Calculated properties

Crystal  System  Theory  Remark  Energy of mixing from InSb3Se3Te3 and InSb3Se3S3 as such sheets [meV/atom]
In2Sb6Se6TeS5  isolated sheet  rev-vdW-DF2  doubtful: it includes the strain energy of another functional's geometry  20.17